Computed values

the reaction Ru(C6H6)(chd)* → Ru(cyclo[CH2CHCHCHCHCH])(C6H6)* + H* on Ru(10-15) precovered with 5.9 NH per nm² (1.69 nm² cell, chd: 1,3-cyclohexadiene) was studied in rev-vdW-DF2 (remark: this method missed its lab check on clean surfaces' barriers; the barrier may be far too high, as the path may not begin at the reactant's lowest pose; the layer rearranges into a higher form than its reference, and a lower one may exist; the search may have missed a lower arrangement of the layer; DFT didn't follow the whole path), where its energy of the transition state relative to the gas-phase reactant equals -1.15 eV.